Crystal & Symmetry & Method & Result \\
\hline
Pd2PtTeS5 & Cm & rVV10 & average DOS within approximately ±0.4 eV of the Fermi level 0.303 states/eV per atom; Voigt–Reuss–Hill shear modulus 28.83 GPa; Hill-averaged Young's modulus 71.18 GPa; maximum zone-centre vibrational frequency of the computational cell 318.4 cm⁻¹; Pt$_3$TeS$_5$–Pd$_3$TeS$_5$ mixing energy (Cm endmembers as reference) -11.12 meV atom⁻¹; Poisson's ratio (Voigt–Reuss–Hill average) 0.234 \\
Ca$_2$ZnNiRu & Cm, no. 8 & r2SCAN & calculated density 5.117 g/cm^3; nearest-neighbor distance averaged over all atoms 2.695 angstrom; avg. distance from Ni to its 10 NNs 2.843 angstrom; avg. distance from Ru to its 10 NNs 2.841 angstrom \\